Task: estimate the r²SCAN result for Ti<sub>6</sub>PdC<sub>4</sub> (Cmcm, #63).
Answer: occupation n_3d per Ti atom 2.8, occupied Ti 3d band centre relative to E<sub>F</sub> -2.54 eV, occupation n_4d per Pd atom 9.1, occupied Pd 4d band centre relative to E<sub>F</sub> -4.11 eV, occupation n_2p per C atom 3.4 and occupied C 2p band centre relative to E<sub>F</sub> -3.17 eV

Q: What does r²SCAN give for SrYPd<sub>4</sub> (F-43m, #216)?
A: The volume is 19.4 Å³ per atom.

Q: What does r2SCAN with spin–orbit coupling give for LaCoTeO<sub>6</sub> (P312, #149)?
A: The spin-orbit-induced spin splitting in the valence band is 11 meV, the coefficient α of the SOC-induced valence-band spin splitting is 0.06 eV Å and the conduction-band spin splitting Δ<sub>c</sub> is 9 meV.

Task: estimate the r2SCAN+rVV10 result for Ca5In2Bi6 (Pbam).
Answer: Ca-3d N(E<sub>F</sub>) per eV per Ca atom 0.078, In-5s N(E<sub>F</sub>) per eV per In atom 0.005, In-5p N(E<sub>F</sub>) per eV per In atom 0.043, Bi-6s N(E<sub>F</sub>) per eV per Bi atom 0.007 and Bi-6p N(E<sub>F</sub>) per eV per Bi atom 0.27

Task: estimate the r²SCAN result for NaSr<sub>3</sub>IrO<sub>6</sub> (R-3c, #167).
Answer: average net Bader charge per Na atom 0.86 e, average net Bader charge per Sr atom 1.59 e, average net Bader charge per Ir atom 1.91 e and average net Bader charge per O atom -1.26 e

Q: What does r2SCAN+rVV10 give for AsP (P2/m)?
A: The elastic modulus c<sub>11</sub> is 37.6 GPa, the elastic modulus c<sub>12</sub> is 38.6 GPa, the elastic modulus c<sub>13</sub> is -2.2 GPa, the elastic modulus c<sub>22</sub> is 161 GPa, the elastic modulus c<sub>23</sub> is 3.0 GPa and the elastic modulus c<sub>33</sub> is 50.9 GPa.

Q: What does r²SCAN give for Ta<sub>3</sub>CAs (Cmcm, #63)?
A: The R at λ = 450 nm is 49 %, the R at λ = 550 nm is 48 %, the R at λ = 633 nm is 52 % and the R at λ = 650 nm is 54 %.

Q: What does r²SCAN give for La3InC (Pm-3m)?
A: The ΔE<sub>f</sub> is -0.46 eV per atom.